According to r2SCAN+rVV10, Hf2Zn (I4/mmm) has a G-modulus of 67 GPa and a tensile modulus of 170 GPa.
According to r²SCAN, ScTi4N5 (Immm, orthorhombic) has a G-modulus of 194 GPa and a tensile modulus of 472 GPa.
At the r²SCAN level, Mg2GaAsN4 (Pmn2_1, orthorhombic) shows a G-modulus of 83 GPa and a tensile modulus of 212 GPa.
According to r²SCAN, ThTaC2 (Pnma, orthorhombic) has a G-modulus of 120 GPa and a tensile modulus of 302 GPa.
At the r²SCAN level, Zr2CuGe2 (C2/m, monoclinic) shows a G-modulus of 81 GPa and a tensile modulus of 204 GPa.
At the r²SCAN level, ZrCu4Ag (F-43m) shows a G-modulus of 69 GPa and a tensile modulus of 180 GPa.
At the r²SCAN level, ikunolite (Bi4S3) shows a G-modulus of 12 GPa and a tensile modulus of 30 GPa.
At the r²SCAN level, Gd2(CN2)NI (Cmmm, orthorhombic) shows a G-modulus of 42 GPa and a tensile modulus of 107 GPa.
According to r²SCAN, Ra2Mg(PO4)2 (P2_1/c, monoclinic) has a G-modulus of 31 GPa and a tensile modulus of 80 GPa.
At the r²SCAN level, La4Ga6O15 (Ima2, orthorhombic) shows a G-modulus of 51 GPa and a tensile modulus of 135 GPa.
According to r2SCAN+rVV10, MgAuZn (Cmcm, orthorhombic) has a G-modulus of 34 GPa and a tensile modulus of 91 GPa.
According to r²SCAN, CrSb2S4Br (C2/m) has a G-modulus of 19 GPa and a tensile modulus of 46 GPa.
According to r²SCAN, Rh2Cu (P-3m1) has a G-modulus of 115 GPa and a tensile modulus of 296 GPa.
At the r2SCAN+rVV10 level, Ba3Ag4Sn4 (Immm) shows a G-modulus of 20 GPa and a tensile modulus of 53 GPa.
At the r2SCAN+U+rVV10 level, Ca2TaMoO6 (P2_1/c, monoclinic) shows a G-modulus of 90 GPa and a tensile modulus of 230 GPa.
According to r²SCAN, PdV2O6 (P-1) has a G-modulus of 42 GPa and a tensile modulus of 104 GPa.